| Crystal | Space group | Functional | Formation energy per atom [eV per atom] |
|---|---|---|---|
| IrRu | P$\bar{6}$m2, No. 187 | PBEsol | -0.03 |